First-principles data

At the HSE06 level, ZnCaSr₄ (P4/mmm, #123) (-2.4% biaxial strain in the (001) plane) shows a N(E) within ~0.2 eV of EF of 0.973 states/eV per atom, a total energy per atom referenced to zero strain of 4.607 meV per atom and an average in-plane normal stress (+ tensile, − compressive) of -0.689 GPa.

According to GGA-PBEsol, NiIr₇Ge₄ (C2/m, #12) has a theoretical density of 16.82 g/cm^3, an average distance from each atom to its closest neighbor of 2.518 Å, a cell parameter a of 12.01 Å, a b-axis lattice constant of 3.870 Å, a c-axis lattice parameter of 8.323 Å and a conventional unit cell angle β of 120.1 °.